1. Ca2CuN2 (I4/mmm): r2SCAN meta-GGA log moment slope with log volume 1.01, hydrostatic bulk modulus 89.1 GPa
2. cesium sodium vanadium oxide (CsNa2VO4) (I-42m, no. 121): r2SCAN shifted to the HSE06 gap onset of direct absorption at 1 per μm 5.41 eV, calculated onset above band gap 0.22 eV, onset of direct absorption at 10 per μm 5.67 eV, direct absorption at 589 nm 0.00 per μm, efficiency of an ideal solar cell 0.5 μm thick by direct absorption 0.0 %
3. lithium barium cobalt hydride (LiBa2CoH6) (P-3m1, no. 164): r2SCAN meta-GGA energy above hull 25 meV/atom, cohesive energy 2.98 eV/atom, density 4.56 g/cm³
4. Sc4Sn (Imma): r2SCAN meta-GGA volume 23 Å³ per atom
5. yavapaiite-type BaSn(PO4)2: r2SCAN meta-GGA gap slope with pressure 73.8 meV/GPa, calculated gap slope with log volume -4.31 eV, calculated least direct gap slope with log volume -3.76 eV, hydrostatic bulk modulus 58.3 GPa
6. intermetallic Sc3Mg3Zn2 (R3m, no. 160): r2SCAN meta-GGA permittivity at 633 nm (ε1) -2.4, permittivity at 633 nm (ε2) 19
7. Pd8Ge2P (C2/m, no. 12): r2SCAN meta-GGA interband ε2 (0.5 eV) 36, interband ε2 (0.75 eV) 26, interband ε2 (1 eV) 24, interband ε2 (1.25 eV) 25, interband ε2 (1.5 eV) 25, interband ε2 (2 eV) 20
8. strontium mercury fluoride (SrHgF5) (C2/c, no. 15): HSE06 hybrid DFT calculated band gap 1.3 eV
9. lanthanum nickel phosphide (La2Ni3P) (Fmmm, no. 69): r2SCAN meta-GGA plasma frequency 2.37 eV, rms Fermi velocity 2.69 ×10⁵ m/s, resistivity times mean free path 26.6 ×10⁻¹⁶ Ω m², lowest plasma frequency 2.14 eV, highest plasma frequency 2.49 eV, resistivity times mean free path along best axis 21.4 ×10⁻¹⁶ Ω m²
10. potassium uranium titanium nitride (K4U3TiN8) (C2, no. 5): r2SCAN meta-GGA field gradient Vzz (Ti) -5.52 ×10²¹ V/m², field gradient's asymmetry (Ti) 0.63, quadrupole coupling size (Ti) 33.0 MHz, highest NQR line (Ti) 6.77 MHz
11. barium nickel cobalt sulfide (Ba4Ni3CoS8) (Amm2, no. 38): r2SCAN meta-GGA field gradient Vzz (Co) 5.32 ×10²¹ V/m², field gradient's asymmetry (Co) 0.86, quadrupole coupling size (Co) 54.0 MHz, highest NQR line (Co) 10.7 MHz
12. cesium chromium hydride (CsCrH4) (C2/m, no. 12): r2SCAN meta-GGA formation energy -0.1 eV per atom
13. Sr4AsP2 (I-42d, no. 122): r2SCAN+rVV10 mean Bader basin volume (Sr) 20.0 Å³, mean Bader basin volume (As) 41.2 Å³, mean Bader basin volume (P) 39.4 Å³
14. rubidium magnesium plutonium chloride (RbMg2PuCl8) (P-1, no. 2): r2SCAN+rVV10 magnetic moment 0.4 μB per atom
15. intermetallic Ga2Al3 (R-3m, no. 166): r2SCAN meta-GGA absorption of a small sphere in water (400 to 700 nm) 1.9 μm²/μm³, absorption of a small sphere in water (700 to 1350 nm) 0.65 μm²/μm³
16. SnNb(PO4)2 (C2/m, no. 12): r2SCAN meta-GGA bulk modulus 70 GPa
17. intermetallic Sr3In7Ga2 (Cmmm, no. 65): r2SCAN meta-GGA resistivity times mean free path along worst axis 30.8 ×10⁻¹⁶ Ω m²
18. intermetallic HfTa2Fe3 (P4/mmm, no. 123): r2SCAN meta-GGA plasma frequency 3.82 eV, rms Fermi velocity 3.89 ×10⁵ m/s, resistivity times mean free path 14.6 ×10⁻¹⁶ Ω m², lowest plasma frequency 2.92 eV, highest plasma frequency 4.19 eV, resistivity times mean free path along best axis 12.5 ×10⁻¹⁶ Ω m²
19. titanium oxide (Ti9O17) (P-1, no. 2): r2SCAN+U log moment slope with log volume 0.39, hydrostatic bulk modulus 203 GPa
20. lithium barium plutonium sulfide (LiBaPuS3) (P2_1/m, no. 11): r2SCAN+rVV10 electron effective mass 4.10 electron masses
21. sodium manganese tin sulfide (Na2MnSn2S6) (C2/m, no. 12): r2SCAN meta-GGA volume 22 Å³ per atom
22. intermetallic Mg8Rh2Bi3 (Cmmm, no. 65): r2SCAN meta-GGA reflectance (450 nm) 50 %, reflectance (550 nm) 56 %, reflectance (633 nm) 57 %, reflectance (650 nm) 57 %
23. cobalt gold phosphide (Co6AuP4) (P-6m2, no. 187): r2SCAN meta-GGA states at Fermi level with spin-orbit coupling 0.27 per eV per atom
24. intermetallic Zn4GaAl7 (P-3m1, no. 164): r2SCAN meta-GGA interband ε2 (3 eV) 8.4, interband ε2 (5 eV) 1.4
25. potassium molybdenum fluoride (K3MoF8) (C2/c, no. 15): HSE06 hybrid DFT calculated band gap 3.7 eV
26. intermetallic CaNiAg (Imma, no. 74): r2SCAN meta-GGA wavelength (dip in reflectance) 650 nm, reflectance (dip in reflectance) 57 %
27. praseodymium ruthenium bromide (Pr6RuBr10) (P-1, no. 2): r2SCAN+rVV10 hole mass (at 5° from c) 3.0 m_e, hole mass (at 14° from [1−10]) 7.7 m_e, hole mass (at 28° from [110]) 48 m_e
28. intermetallic CsCdBi (P4/nmm, no. 129): r2SCAN+rVV10 interband ε2 (0.5 eV) 0.84, interband ε2 (0.75 eV) 1.7, interband ε2 (1 eV) 2.4, interband ε2 (1.25 eV) 3.8, interband ε2 (1.5 eV) 6.0, interband ε2 (2 eV) 8.2
29. Sr2CaSn5 (Cmcm): r2SCAN meta-GGA volume 30 Å³ per atom
30. MnB (Cmcm): r2SCAN meta-GGA states at the Fermi level per eV per atom of its element (Mn 3d) 0.52, states at the Fermi level per eV per atom of its element (B 2p) 0.078
31. lead magnesium iron oxide (PbMgFe2O6) (R3, no. 146): r2SCAN+U electron density of states mass 0.27 m_e, effective density of conduction states at 300 K 3.5e+18 per cm³, distance to the next conduction band of its spin 1.46 eV, distance to the conduction bottom of the other spin 0.24 eV, hole mass 2.3 m_e, hole density of states mass 3.9 m_e
32. Nb2PtSe2S4 (C2/m, no. 12): r2SCAN+rVV10 mean Bader basin volume (Pt) 19.6 Å³, mean Bader basin volume (Nb) 12.0 Å³, mean Bader basin volume (Se) 24.9 Å³, mean Bader basin volume (S) 22.4 Å³